{"compound": "AlH(CH3)2 adsorbed on Al-terminated γ-TiAl(110) precovered with 10.2 CH3 per nm²", "system": "periodic surface cell of 1.37 square nanometres", "method": "optB88-vdW//rev-vdW-DF2", "remark": "the same calculation in rev-vdW-DF2 missed its lab check on clean surfaces; the surface itself rearranges; an adsorbed state may be short-lived; it may split as it lands; the layer has a lower arrangement that the search missed; may include a further rebuilding of the surface; it binds differently on the clean surface", "ΔΔE_ads vs. clean surface (positive = weaker binding) [eV]": 0.88}
{"compound": "CH2 adsorbed on Mo(110) precovered with 2.9 (CH3)3CN per nm²", "system": "1.75 nm² cell", "method": "optB88-vdW//rev-vdW-DF2", "remark": "the same calculation in rev-vdW-DF2 missed its lab check on clean surfaces; the clean surface's cell may differ in width", "ΔΔE_ads vs. clean surface (positive = weaker binding) [eV]": 0.10}